DFT results

Within r²SCAN, PbCsH3 (R3m) is found to have a calculated smallest direct gap of 2.12 eV.

the Ga4O2F10 (110) surface (C2/m) was studied in r2SCAN+rVV10, where its surface formation energy equals 0.50 J/m2.

Ta3La2O8S2 (Pnnm) was studied in r²SCAN, where its compression modulus equals 149 GPa.

C18H5 (P2/m) was studied in r2SCAN+rVV10, where its E_f equals 0.00 eV atom⁻¹.

Within r2SCAN+D4, As2O3 (P21) is found to have a magnetization M of 0.00 μ_B/atom.

Within harmonic phonons in HSE06+D3 (as a correction to r2SCAN+rVV10's), VO4B (P3) is found to have a minimum phonon frequency over cell-doubling q-points from HSE06 (negative values denote imaginary frequencies) of -44 cm-1, an ω_max(Γ) (HSE06, no LO-TO splitting) of 1225 cm-1, a minimum phonon frequency ω_min from the HSE06 hybrid functional (negative if imaginary, otherwise 0) of -44 cm-1, a lowest zone-center optical phonon frequency (HSE06, imaginary shown as negative) of 108 cm-1 and a highest HSE06 phonon frequency of 1476 cm-1.

CaAlO(BO3) (Cccm) was studied in r²SCAN (remark: without LO-TO splitting), where its highest optical phonon frequency at Γ equals 1393 cm-1.

Within r2SCAN+rVV10, Sr2SbI (R-3m) is found to have a compression modulus of 26 GPa.

BeIr3Ru2 (P4/mmm) was studied in r²SCAN, where its modulus of rigidity equals 213 GPa and its Young's modulus equals 527 GPa.

Si5P6H2 (I-43m) was studied in r²SCAN, where its mass per unit volume equals 2.12 g/cm³ and its crystal binding energy relative to isolated atoms equals 3.86 eV atom⁻¹.

Within r²SCAN, AlGaAuCuTe4 (I-4) is found to have a cell volume per atom of 28.6 Å3/atom.

Within r²SCAN, Ga2CaO4 (P21/m) (temperature: 300, carriers: electrons, doping: 19) is found to have an AMSET peak σS² along the most favourable axis divided by σS² along the least favourable axis at equal n-type doping and 300 K of 1.1, a maximum n-type thermoelectric figure of merit at 300 K for an assumed κ_L of 0.09, a deformation potential constant E_1 for electrons of 5.9 eV, a high-frequency dielectric constant used as input to AMSET of 3.5, an AMSET input static dielectric constant ε_0 of 11.8 and an effective energy of the polar optical phonons of 71 meV.

Within r²SCAN, the Ga4Ru3Co (310) surface (Im-3m) is found to have a surface formation energy of 2.14 J/m2.

Within Meep, on PBEsol with the gap of HSE06, PdK2O2 (Immm) (gap: HSE06, wavelength: 193, period: 100, width: 30, height: 150) is found to have a wire-grid PER at 193 nm of 37.5 dB and a wire-grid polarizer transmittance at 193 nm of 24 %.

Sn7Bi4Te13 (P-1) was studied in r2SCAN+rVV10, where its E_f equals -0.26 eV atom⁻¹.

PtZrGe (F-43m) was studied in HSE, where its calculated smallest direct gap equals 2.47 eV.

Within a fit to the RPA's screening (on r2SCAN's bands), AlP3N6 (Ia-3) is found to have a range-separation parameter of the model dielectric function of 1.52 Å⁻¹.

Within r2SCAN+U, Fe4PbSr4Ba2O10Br6 (P-4m2) is found to have a mass per unit volume of 5.19 g/cm³ and a signed distance to the hull of all other phases (positive above) of 41 meV per atom.

AlBiSrBaO6 (F-43m) was studied in r²SCAN, where its compression modulus equals 151 GPa.

Within r²SCAN, Nb2Ti2C3Cl2 (P-3m1) is found to have an electron-phonon resistivity at 300 K of 85.2 micro-ohm cm.

Within r2SCAN+rVV10, SnSe2 (R-3m) is found to have a calculated smallest direct gap of 0.80 eV. Experimentally, SnSe2 (CdI2 type, P-3m1) has a smallest direct gap of 1.62 eV (single crystal, 300 K, forbidden direct transitions, optical absorption edge).

Within r2SCAN+rVV10, the AlGaSc2 (110) surface (Fm-3m) is found to have a surface formation energy of 1.33 J/m2.

Ti3NbN4 (P3m1) was studied in r2SCAN with the coupling to phonons, where its linear specific heat coefficient γ_el (r2SCAN, incl. any SOC correction) equals 13.11 mJ/(mol K²).

Within r²SCAN, YSi8O (R-3m) is found to have a magnetization M of 0.00 μ_B/atom.